Simulation summary

We ran DFT-r2SCAN on rhombohedral Hg3Cd2Te5 in R3m (ε_biax = -3% in the (0001) plane) (remark: without LO-TO splitting) and found that its highest-frequency Γ mode without LO–TO splitting is 158 cm⁻¹.